DFT results

Within SevenNet-l3i5 (machine-learned potential), trigonal V$_3$RuCN$_3$ (P3m1) is found to have a formation energy of -0.58 eV per atom.
tetragonal strontium hafnium titanium oxide Sr$_2$HfTiO$_6$ (I4/m) was studied in r2SCAN, where its formation energy equals -3.60 eV per atom.